First-principles data

r2SCAN+rVV10 predicts that TlAuPSe2S in C2/m has an electric field gradient Vzz at S of 18.1 ×10²¹ V/m², an asymmetry parameter of the electric field gradient at S of 0.15, a magnitude of the S quadrupole coupling constant of 30.5 MHz and a highest nuclear quadrupole resonance frequency of sulfur of 15.3 MHz.
r2SCAN meta-GGA gives monoclinic MoPd4Pt in No. 10 an electric field gradient Vzz at Mo of -4.09 ×10²¹ V/m², an asymmetry parameter of the electric field gradient at Mo of 0.97, a magnitude of the Mo quadrupole coupling constant of 2.18 MHz and a highest nuclear quadrupole resonance frequency of molybdenum of 0.579 MHz.
r2SCAN meta-GGA predicts that hexagonal ZrCuIn in No. 186 has an electric field gradient Vzz at Zr of -8.17 ×10²¹ V/m², an asymmetry parameter of the electric field gradient at Zr of 0.00, a magnitude of the Zr quadrupole coupling constant of 34.8 MHz, a highest nuclear quadrupole resonance frequency of zirconium of 10.4 MHz, an electric field gradient Vzz at Cu of 0.16 ×10²¹ V/m² and an asymmetry parameter of the electric field gradient at Cu of 0.00.
r2SCAN meta-GGA predicts that tetragonal WMnPd14 in No. 123 has an electric field gradient Vzz at W of -3.90 ×10²¹ V/m², an asymmetry parameter of the electric field gradient at W of 0.00, an electric field gradient Vzz at Mn of -0.23 ×10²¹ V/m², an asymmetry parameter of the electric field gradient at Mn of 0.00, a magnitude of the Mn quadrupole coupling constant of 1.81 MHz and a highest nuclear quadrupole resonance frequency of manganese of 0.542 MHz.
r2SCAN meta-GGA gives trigonal CaRhRuO6 in No. 163 an electric field gradient Vzz at Ru of 1.08 ×10²¹ V/m², an asymmetry parameter of the electric field gradient at Ru of 0.00, a magnitude of the Ru quadrupole coupling constant of 12.1 MHz, a highest nuclear quadrupole resonance frequency of ruthenium of 3.62 MHz, an electric field gradient Vzz at O of -5.38 ×10²¹ V/m² and an asymmetry parameter of the electric field gradient at O of 0.70.
r2SCAN meta-GGA gives orthorhombic Ca3LaGa2 in No. 26 an electric field gradient Vzz at La of 7.43 ×10²¹ V/m², an asymmetry parameter of the electric field gradient at La of 0.17, a magnitude of the La quadrupole coupling constant of 37.0 MHz and a highest nuclear quadrupole resonance frequency of lanthanum of 7.91 MHz.
r2SCAN+rVV10 gives rhombohedral Ba8SbAs3Br4 in No. 166 an electric field gradient Vzz at Sb of 5.20 ×10²¹ V/m², an asymmetry parameter of the electric field gradient at Sb of 0.00, a magnitude of the Sb quadrupole coupling constant of 68.3 MHz, a highest nuclear quadrupole resonance frequency of antimony of 20.5 MHz, an electric field gradient Vzz at As of 3.27 ×10²¹ V/m² and an asymmetry parameter of the electric field gradient at As of 0.31.
r2SCAN+rVV10 gives tetragonal HfBi2 in No. 140 an electric field gradient Vzz at Hf of -12.9 ×10²¹ V/m², an asymmetry parameter of the electric field gradient at Hf of 0.00, a magnitude of the Hf quadrupole coupling constant of 1052 MHz, a highest nuclear quadrupole resonance frequency of hafnium of 225 MHz, an electric field gradient Vzz at Bi of -43.9 ×10²¹ V/m² and an asymmetry parameter of the electric field gradient at Bi of 0.76.
r2SCAN meta-GGA predicts that hexagonal LaNi2B in No. 180 has an electric field gradient Vzz at La of 7.56 ×10²¹ V/m², an asymmetry parameter of the electric field gradient at La of 0.08, a magnitude of the La quadrupole coupling constant of 37.7 MHz, a highest nuclear quadrupole resonance frequency of lanthanum of 8.07 MHz, an electric field gradient Vzz at Ni of 5.72 ×10²¹ V/m² and an asymmetry parameter of the electric field gradient at Ni of 0.59.
r2SCAN meta-GGA predicts that Sr2ZnAl3 in Cm has an electric field gradient Vzz at Zn of 2.31 ×10²¹ V/m², an asymmetry parameter of the electric field gradient at Zn of 0.26, a magnitude of the Zn quadrupole coupling constant of 6.83 MHz and a highest nuclear quadrupole resonance frequency of zinc of 2.02 MHz.
r2SCAN meta-GGA gives orthorhombic ScAg2Sn in No. 59 an electric field gradient Vzz at Sc of -1.23 ×10²¹ V/m², an asymmetry parameter of the electric field gradient at Sc of 1, a magnitude of the Sc quadrupole coupling constant of 6.55 MHz, a highest nuclear quadrupole resonance frequency of scandium of 1.25 MHz, an electric field gradient Vzz at Ag of 3.52 ×10²¹ V/m² and an asymmetry parameter of the electric field gradient at Ag of 0.27.
r2SCAN+rVV10 gives monoclinic La6Ir2AsSe3 in No. 12 an electric field gradient Vzz at As of 1.93 ×10²¹ V/m², an asymmetry parameter of the electric field gradient at As of 0.32, a magnitude of the As quadrupole coupling constant of 14.5 MHz and a highest nuclear quadrupole resonance frequency of arsenic of 7.38 MHz.
r2SCAN meta-GGA gives orthorhombic Ca3Zn2Ge3 in No. 63 an electric field gradient Vzz at Zn of -1.83 ×10²¹ V/m², an asymmetry parameter of the electric field gradient at Zn of 0.02, a magnitude of the Zn quadrupole coupling constant of 5.39 MHz and a highest nuclear quadrupole resonance frequency of zinc of 1.62 MHz.
r2SCAN+rVV10 predicts that monoclinic Y6Sb5Te in No. 12 has an electric field gradient Vzz at Te of -0.42 ×10²¹ V/m² and an asymmetry parameter of the electric field gradient at Te of 0.70.
r2SCAN meta-GGA predicts that hexagonal Zr4GaAsN2 in No. 187 has an electric field gradient Vzz at Ga of -16.6 ×10²¹ V/m², an asymmetry parameter of the electric field gradient at Ga of 0.00, a magnitude of the Ga quadrupole coupling constant of 68.8 MHz, a highest nuclear quadrupole resonance frequency of gallium of 34.4 MHz, an electric field gradient Vzz at As of -1.05 ×10²¹ V/m² and an asymmetry parameter of the electric field gradient at As of 0.00.
r2SCAN meta-GGA predicts that CaBi7Ti6O24 in P1 has an electric field gradient Vzz at Ca of -1.29 ×10²¹ V/m², an asymmetry parameter of the electric field gradient at Ca of 0.43, a magnitude of the Ca quadrupole coupling constant of 1.27 MHz and a highest nuclear quadrupole resonance frequency of calcium of 0.268 MHz.